First-principles data

Crystal	Symmetry	Theory	N(E) within ~0.4 eV of E$_F$ [states/eV per atom]	Degree of spin polarisation around E$_F$ [%]	Maximum site-projected spin moment [μB]
tetragonal Al$_3$PtFe$_2$	P4/mmm, #123	DFT-PBEsol	0.762	-20.18	0.231